Computed values

compound, space group, method, formation energy [eV/atom]
CrMnGaC, "R3m, #160", PBE, -0.12